DFT results

[DFT-r2SCAN] amorphous In-Ga-Zn oxide (In:Ga:Zn = 1:4:1), 48 Ga atoms, defect-free, quenched sample 4 (remark: such values missed their lab check; a learned potential made the glass): mean absolute C_Q(⁷¹Ga) (all sites) = 15.8 MHz, ⁷¹Ga QCC C_Q (mean magnitude over the 27 atoms with oxygen coordination number 4) = 16.4 MHz, ⁷¹Ga QCC C_Q (mean magnitude over the 19 atoms with oxygen coordination number 5) = 15.0 MHz
[HSE06 on r²SCAN geometries] non-crystalline In–Ga–Zn oxide with [In]:[Ga]:[Zn] = 2:3:1, 36 Ga atoms, defect-free quenched configuration #8 (remark: such values missed their lab check; a learned potential made the glass): mean absolute C_Q(⁷¹Ga) (all sites) = 17.4 MHz, ⁷¹Ga QCC C_Q (mean magnitude over the 20 atoms with oxygen coordination number 4) = 17.5 MHz, ⁷¹Ga QCC C_Q (mean magnitude over the 16 atoms with oxygen coordination number 5) = 17.4 MHz